compound, space group, system, theory, remark, work function [eV]
(100) CrP2 surface, C2/m, 7.1 Å film, HSE03, -, 4.67
(100) Nb6WRh surface, I4/mmm, 11.4 Å film, rev-vdW-DF2, -, 4.74
AgAuPdSn, F-43m, "(110) surface, 18.4 Å film", DFT-PBEsol, -, 4.61
(10-10) ScAgGe surface, P-62m, 19.7 Å film, DFT (LDA), -, 4.00
Au4Cu5Zn, -, "(100)-oriented slab, about 13 Å thick (on the ordered crystal's own axes), with Ag for the outermost Au", WC, -, 4.27
LaH2Cl, -, "neutral La vacancy in a sheet, 72-atom cell", r2SCAN+D3(BJ), doubtful: the cell's symmetry or starting geometry may have kept it from a lower structure, 5.10
(110) Y4ScSe4 surface, I4/m, 6.2 Å film, DFT-PBEsol, -, 3.17
(10-10) VAu3 surface, P63/mmc, 9.9 Å film, DFT-PBEsol, not the ground state, 5.05
AuCoS2, R-3m, "(10-10) surface, 3.8 Å film", DFT-HSE06, doubtful, 5.49
(100) BaZn2Sb2 surface, P4/nmm, 12.6 Å film, DFT-PBEsol, -, 3.73
Ba2Sr7, P-3m1, "(0001) surface, 12.3 Å film", HISS, -, 2.55
(100) BaScAu surface, P4/nmm, 12.0 Å film, HSE12s+SOC, -, 2.49